{"formula": "Zn3TeSe2", "sg": "P3m1", "xc": "the study of doping limits (r²SCAN, against HSE06's band edges)", "p-type doping limit above the valence-band top [eV]": -0.96, "n-type doping limit below the conduction-band bottom [eV]": -0.11}
{"formula": "Bi14GeTcAs8S12", "sg": "P3m1", "xc": "hybrid DFT (HSE06)", "calculated band gap [eV]": 0.93}
{"formula": "CaTa2O6", "sg": "Pmc21", "xc": "DFT (r2SCAN)", "density [g/cm³]": 7.12, "energy above competing phases [meV/atom]": 28, "cohesive energy [eV/atom]": 7.16}
{"formula": "TaNbO5", "sg": "I41md", "xc": "hybrid DFT (HSE06)", "calculated least direct gap [eV]": 3.71, "calculated band gap with spin-orbit coupling [eV]": 3.10}
{"formula": "Na2Mo6Se3S3", "sg": "P-3", "xc": "r²SCAN+rVV10", "shear modulus [GPa]": 24, "Young's modulus [GPa]": 62}
{"formula": "NaLuPt6Au2B2", "sg": "P6/mmm", "case": "(10-12)-oriented surface", "xc": "DFT (r2SCAN)", "surface energy [J/m²]": 1.43}
{"formula": "Ni8Al2P", "sg": "I4/mmm", "xc": "DFT (r2SCAN)", "formation energy [eV per atom]": -0.47}
{"formula": "BaTi(PO4)2", "sg": "C2/m", "case": "(101)-oriented surface", "xc": "DFT (r2SCAN)", "surface energy [J/m²]": 0.64}
{"formula": "Co2Ga4O9", "sg": "C2/m", "xc": "DFT (r2SCAN)", "volume [Å³ per atom]": 10.0}
{"formula": "BaZn2N2", "sg": "P-3m1", "xc": "hybrid DFT (HSE06)", "volume [Å³ per atom]": 14.7}
{"formula": "InTa2WSe6", "sg": "P-6", "xc": "r²SCAN+rVV10", "density [g/cm³]": 7.71, "energy above competing phases [meV/atom]": 38, "cohesive energy [eV/atom]": 5.11, "states at Fermi level [per eV per atom]": 0.33}
{"formula": "HgHfO3", "sg": "Pnma", "xc": "DFT (PBEsol)", "density [g/cm³]": 11.13, "energy above competing phases [meV/atom]": 105}